Simulation summary

Compound	Space group	Case	Method	Remark	Result
V4IBr7	P3m1	-	DD-r2SCANH	not the ground state	theoretical band gap Eg 4.5 eV
Mg6RhAg	I4/mmm	-	PET-OMat-S (machine-learned potential)	without LO-TO splitting	highest optical phonon frequency at Γ 261 1/cm
Hf3SnS8	P2	-	HSE06	-	electron effective mass 0.58 m0
BeMgS4Zn2	#111	-0.5% biaxial strain in the (100) plane	r2SCAN	-	V/N 19 A^3/atom